First-principles data

With r2SCAN+SOC, we obtain for Mg2NbIn (P4/mmm) a DOS within ~0.4 eV of E_F of 0.360 states/eV per atom.
With DFT-HSE06, we obtain for aluminum-site indium in ReAl12 (Im-3, no. 204) (x_In = 2.08%) a DOS within ~0.4 eV of E_F of 0.215 states/eV per atom.
Calculations on a neutral O interstitial in ScBiRu2O6 (R3) (30-atom cell) with DFT-HSE06 (remark: doubtful: the average over energy may be far from the value at the Fermi level itself, and can even change the other way) yield a DOS within ~0.4 eV of E_F of 0.280 states/eV per atom.
Calculations on gallium-site cadmium in ordered CaIn0.5Ga0.5N (P4mm, no. 99) (on 1 of 4 sublattice sites) with DFT-PBEsol (remark: doubtful) yield a DOS within ~0.4 eV of E_F of 0.186 states/eV per atom.
Calculations on TiCuGeSi (P4/nmm) with r2SCAN+SOC yield a DOS within ~0.4 eV of E_F of 0.437 states/eV per atom.
Calculations on a neutral missing zirconium atom (13-fold site) in Zr6AuSn2 (P31m, no. 157) (calculated in a cell of 27 atoms) with DFT-r2SCAN yield a DOS within ~0.4 eV of E_F of 0.993 states/eV per atom.
With HLE17, we obtain for the neutral carbon interstitial in Cu7Zn (Fm-3m, no. 225) (calculated in a cell of 32 atoms) a DOS within ~0.4 eV of E_F of 0.245 states/eV per atom.
Calculations on gallium-site silicon in ScZn2Ga2 (I4/mmm, no. 139) (on 1 of 10 sublattice sites) with r2SCAN+SOC yield a DOS within ~0.4 eV of E_F of 0.236 states/eV per atom.
With DFT-PBEsol, we obtain for LaYSc6 (P-6m2, no. 187) a DOS within ~0.4 eV of E_F of 1.660 states/eV per atom, a Voigt–Reuss–Hill shear modulus of 25.69 GPa, a Young's modulus E in the Hill approximation of 65.46 GPa, a C11 of 81.30 GPa, a C12 of 32.46 GPa and a C13 of 27.71 GPa.
Calculations on zirconium-site titanium in Zr2Ir3PtSi4 (C222, no. 21) (on 1 of 6 sublattice sites) with r2SCAN+D3(BJ)+SOC yield a DOS within ~0.4 eV of E_F of 0.394 states/eV per atom.
Calculations on the neutral bismuth self-interstitial in Mg2BiN (R-3m, no. 166) (calculated in a cell of 28 atoms) with SOGGA11 yield a DOS within ~0.4 eV of E_F of 0.114 states/eV per atom.
With rVV10, we obtain for a neutral missing calcium atom in Ca2LaN2 (R-3m, no. 166) (calculated in a cell of 35 atoms) a DOS within ~0.4 eV of E_F of 0.218 states/eV per atom.
With DFT-r2SCAN, we obtain for Ca3Pd (Pnma, no. 62) a DOS within ~0.4 eV of E_F of 0.635 states/eV per atom.
With DFT-r2SCAN, we obtain for ordered ScTiSi0.25Ge0.75 (I4mm, no. 107) a DOS within ~0.4 eV of E_F of 0.782 states/eV per atom and a mixing energy relative to ScTiSi and ScTiGe in the P4/nmm structure of -0.121 meV atom⁻¹.
With r2SCAN+D3(BJ)-ATM, we obtain for ordered HfPdCuIn0.5Ga0.5 (P-4m2, no. 115) a DOS within ~0.4 eV of E_F of 0.359 states/eV per atom.
Calculations on ordered NbSe1.5Te0.5 (P-6m2, no. 187) with vdW-DF-cx yield a DOS within ~0.4 eV of E_F of 0.805 states/eV per atom.
With DFT-HSE06, we obtain for ordered ScSe0.25S0.75 (Cmmm, no. 65) a DOS within ~0.4 eV of E_F of 0.387 states/eV per atom.
Calculations on zirconium-site hafnium (13-fold site) in Zr6Sn2O (P4/mnc, no. 128) (on 1 of 24 sublattice sites) with BEEF-vdW yield a DOS within ~0.4 eV of E_F of 0.712 states/eV per atom.
Calculations on Yb9Si14Ge (R3, no. 146) with optB88-vdW yield a DOS within ~0.4 eV of E_F of 0.381 states/eV per atom.
With DFT-r2SCAN, we obtain for LaLu5IrTe2 (Amm2, no. 38) a DOS within ~0.4 eV of E_F of 0.748 states/eV per atom, a Voigt–Reuss–Hill shear modulus of 32.22 GPa, a Young's modulus E in the Hill approximation of 82.08 GPa, a highest Γ-point phonon frequency of the simulation cell of 144.9 1/cm, a Poisson's ratio (Voigt–Reuss–Hill average) of 0.274 and a longitudinal sound velocity v_l (polycrystalline) of 3.169 km/s.
Calculations on MoPd5 (Cmmm, no. 65) with r2SCAN+D3(BJ)-ATM yield a DOS within ~0.4 eV of E_F of 0.870 states/eV per atom.
Calculations on V5Ru6Si (Cmmm, no. 65) with optB86b-vdW yield a DOS within ~0.4 eV of E_F of 1.078 states/eV per atom.
Calculations on V3GaN (Cmcm, no. 63) with SOGGA yield a DOS within ~0.4 eV of E_F of 0.766 states/eV per atom.
Calculations on a neutral B interstitial in W3MoRu12 (Pmm2) (32-atom cell) with DFT-r2SCAN yield a DOS within ~0.4 eV of E_F of 0.842 states/eV per atom.
With DFT-r2SCAN, we obtain for perovskite LiNiH3 a DOS within ~0.4 eV of E_F of 0.158 states/eV per atom.
Calculations on Rh3Ni2CuAl6 (C2/m, no. 12) with r2SCAN+rVV10 yield a DOS within ~0.4 eV of E_F of 0.428 states/eV per atom.
Calculations on zirconium-site niobium in Zr2N2Te (P-3m1, no. 164) (on 1 of 12 sublattice sites) with BEEF-vdW yield a DOS within ~0.4 eV of E_F of 0.166 states/eV per atom.
Calculations on rhodium-site copper in Sr2Rh2Ga3 (C2/m, no. 12) (on 1 of 8 sublattice sites) with DFT-r2SCAN (remark: doubtful: the cells may differ in a second way, such as a distortion that only some of them made, so their differences needn't come from the stated change) yield a DOS within ~0.4 eV of E_F of 0.406 states/eV per atom.
With r2SCAN+rVV10, we obtain for a neutral missing tin atom in MnPt9Sn2 (P4/mmm, no. 123) (calculated in a cell of 24 atoms) a DOS within ~0.4 eV of E_F of 0.711 states/eV per atom, a spin polarization near E_F of 10.77 %, a net μ_spin per cell of 9.953 Bohr magnetons and a highest spin moment of any atom of 4.272 Bohr magnetons.
Calculations on lead-site tin in Zr5Pb3 (P63/mcm, no. 193) (on 1 of 12 sublattice sites) with DFT-PBEsol yield a DOS within ~0.4 eV of E_F of 0.706 states/eV per atom.
With DFT-HSE06, we obtain for Pt7In (Fm-3m, no. 225) a DOS within ~0.4 eV of E_F of 0.790 states/eV per atom.
With SCAN+rVV10, we obtain for Mg substituting for In (site 1 of 2) in Pt12PdIn3 (P4/mmm) (1 in 6) a DOS within ~0.4 eV of E_F of 0.792 states/eV per atom.